Simulation summary

Within r2SCAN+rVV10 with HSE06 band edges, Pmn21 Ag3AsS4(010) on P-3m1 SnSe2(0001) is found to have a valence offset (film less substrate) of 0.61 eV and a conduction offset (film less substrate) of 0.93 eV.